First-principles data

crystal, symmetry, theory, remark, mixing enthalpy with respect to Cm Ga₃Al₂N₃As₂ and Cm Ga₃Al₂N₃Sb₂ [meV atom⁻¹]
Ga3Al2N3SbAs, Cm, GGA-PBEsol, doubtful: the cell and its end members may not have kept one structure, 58.86